Calculated properties

[PET-MAD-S 1.6 (machine-learned potential)] monoclinic Bi5ZnBa4 (C2/m, no. 12) (remark: doubtful: the cell and its end members may not have kept one structure): energy of mixing from Ba2Zn3 and Ba2Bi3 in the Immm structure = -47.70 meV/atom